DFT results

formula	symmetry	case	theory	remark	result	measured
27R-SiC	-	point defect P_{Si}, position 3a, x/a = 0, y/b = 0, z/c = 0.3	HSE06 hybrid DFT	-	(+1/0) defect level above the top of the valence band 2.86 eV; (+1/0) defect level below the bottom of the conduction band 0.06 eV	SiC (6H, P63mc): defect level below the conduction band = 70 meV (for P, donor, one of two levels), defect level below the conduction band = 0.135 eV (for P, donor)
CaV2O6	C2/m	N on O's site, site 4i at 0.25 0 0.4	HSE06 hybrid DFT	further charges may be stable	(0/−1) defect level above the top of the valence band 2.36 eV; (0/−1) defect level below the bottom of the conduction band 2.14 eV	-
scheelite-type ZrSiO4	-	point defect Mn_{Zr}	r2SCAN with HSE06 band edges	-	(−1/−2) defect level above the top of the valence band 2.68 eV; (−1/−2) defect level below the bottom of the conduction band 3.30 eV	-
Ba3As2P4O16	C2/c	point defect Sn_{As}	r2SCAN with HSE06 band edges	further charges may be stable	(+1/−1) defect level above the top of the valence band 2.33 eV; (+1/−1) defect level below the bottom of the conduction band 3.83 eV	-
10H-ZnS	P63mc	point defect Zn_{S}, position 2a, x/a = 0, y/b = 0, z/c = 0.28	HSE06 hybrid DFT	-	(+2/+1) defect level above the top of the valence band 1.89 eV; (+2/+1) defect level below the bottom of the conduction band 1.49 eV; (+1/0) defect level above the top of the valence band 2.06 eV; (+1/0) defect level below the bottom of the conduction band 1.32 eV; (0/−1) defect level above the top of the valence band 2.99 eV; (0/−1) defect level below the bottom of the conduction band 0.40 eV	-
InGaZnO4	P2/m	interstitial F, an ordered alloy	PBE0	F_i can rearrange into a lower defect	(0/−1) defect level above the top of the valence band 1.29 eV	-
ZnTe	P63mc	point defect Te_{i}	r2SCAN+rVV10 with HSE06 band edges	-	(+2/+1) defect level above the top of the valence band 0.03 eV; (+2/+1) defect level below the bottom of the conduction band 2.30 eV; (+1/0) defect level above the top of the valence band 0.36 eV; (+1/0) defect level below the bottom of the conduction band 1.96 eV; (0/−2) defect level above the top of the valence band 2.07 eV; (0/−2) defect level below the bottom of the conduction band 0.25 eV	-
Rb2Se2	P-62m	point defect Cl_{Se}, 4h site at (1/3, 2/3, 0.2)	r2SCAN+rVV10 with HSE06 band edges	-	(0/−1) defect level above the top of the valence band 1.04 eV; (0/−1) defect level below the bottom of the conduction band 0.83 eV	-
CaMgSe2	R-3m	Li on Ca's site	HSE06 hybrid DFT	further charges may be stable	(+1/−1) defect level above the top of the valence band 0.15 eV; (+1/−1) defect level below the bottom of the conduction band 3.21 eV	-
beta-Ga2O3	-	nearest-neighbor Cl_{O}–S_{O} pair	PBE0	-	(+3/+1) defect level above the top of the valence band 1.72 eV	-
monoclinic AgSbS2	C2/c	point defect V_{S}, 8f (0.14, 0.15, 0.7)	r2SCAN with HSE06 band edges	further charges may be stable	(+2/0) defect level above the top of the valence band 0.72 eV; (+2/0) defect level below the bottom of the conduction band 1.40 eV	-
Be5Te3Se2	I-4m2	F on Se's site	HSE06 hybrid DFT	-	(+1/−1) defect level above the top of the valence band 1.98 eV; (+1/−1) defect level below the bottom of the conduction band 0.68 eV	-